Computed values

Q: What does r²SCAN give for GdZnIn (P63/mmc)?
A: The optical reflectivity R at 450 nm is 46 %, the optical reflectivity R at 550 nm is 49 %, the optical reflectivity R at 633 nm is 52 % and the optical reflectivity R at 650 nm is 53 %.

Q: What does r²SCAN give for Ru5Si3 (Pbam)?
A: The optical reflectivity R at 450 nm is 57 %, the optical reflectivity R at 550 nm is 53 %, the optical reflectivity R at 633 nm is 56 % and the optical reflectivity R at 650 nm is 57 %.

Q: What does r²SCAN give for Ir2Zn5Ga (Immm)?
A: The optical reflectivity R at 450 nm is 43 %, the optical reflectivity R at 550 nm is 49 %, the optical reflectivity R at 633 nm is 52 % and the optical reflectivity R at 650 nm is 53 %.

Q: What does r²SCAN give for TaNiPd2 (I4/mmm)?
A: The optical reflectivity R at 450 nm is 59 %, the optical reflectivity R at 550 nm is 57 %, the optical reflectivity R at 633 nm is 55 % and the optical reflectivity R at 650 nm is 54 %.

Task: estimate the r²SCAN result for Y2Pt3Zn (P63/mmc).
Answer: optical reflectivity R at 450 nm 55 %, optical reflectivity R at 550 nm 54 %, optical reflectivity R at 633 nm 52 % and optical reflectivity R at 650 nm 53 %

Task: estimate the r²SCAN result for BaNi2Bi2 (I4/mmm).
Answer: optical reflectivity R at 450 nm 33 %, optical reflectivity R at 550 nm 37 %, optical reflectivity R at 633 nm 44 % and optical reflectivity R at 650 nm 45 %

Task: estimate the r²SCAN result for SrScZrPt2 (I-4m2).
Answer: optical reflectivity R at 450 nm 36 %, optical reflectivity R at 550 nm 47 %, optical reflectivity R at 633 nm 44 % and optical reflectivity R at 650 nm 42 %

Q: What does r²SCAN give for SrCrNiAs2 (I-4m2)?
A: The optical reflectivity R at 450 nm is 37 %, the optical reflectivity R at 550 nm is 40 %, the optical reflectivity R at 633 nm is 38 % and the optical reflectivity R at 650 nm is 38 %.